Simulation summary

Formula  System  Functional  Remark  Result
a free-standing (101) film of 8 cation layers cut from polar orthorhombic (Pca21) HfO2  polar axis c, with 1 × (O replaced by 2 Cl) on each face per 36 Å² cell  LDA on r2SCAN+rVV10 geometries  not checked against measurements; includes the effect of the field from its faces' net charge; it may have no barrier to the lower form; only metastable  surface excess energy per unit area, averaged over the top and bottom surfaces and referenced to the crystal and free HCl and H2O at 0 K 1.010 J/m2; energy with respect to the bulk monoclinic (P21/c) phase and isolated HCl and H2O molecules at 0 K 335.4 meV per cation
free-standing rock-salt (Fm-3m) GaN(110) slab with 16 cation layers  without adsorbed species  PBEsol on r2SCAN+rVV10 geometries  not checked against measurements; the film's outer layers changed phase  surface excess energy per unit area relative to the parent crystal, averaged over both sides 0.649 J/m2; ΔE vs. bulk WZ (P63mc) 937.0 meV per cation; absolute vacuum-level difference between the two surfaces 0.00 eV